| Crystal | Space group | Theory | Remark | Formation energy referenced to the Cc phases of Mg$_2$GeSiO$_6$ and Mg$_2$SnSiO$_6$ [meV per atom] |
|---|---|---|---|---|
| ordered MgSn$_{0.25}$Ge$_{0.25}$Si$_{0.5}$O$_3$ | P1 | LDA | doubtful: it includes the strain energy of another functional's geometry | 24.49 |